According to r²SCAN+rVV10, a (100)-oriented surface of TlSe-type thallium monosulfide (7.7 Å thick film) has a calculated band gap of 1.67 eV. As measured, bulk TlS (I4/mcm) has a band gap of 0.9 eV.

At the DFT (r2SCAN) level, a (010)-oriented surface of Sr3Ga4 (Immm, no. 71) (4.7 Å thick film) shows a vacuum work function of 2.00 eV.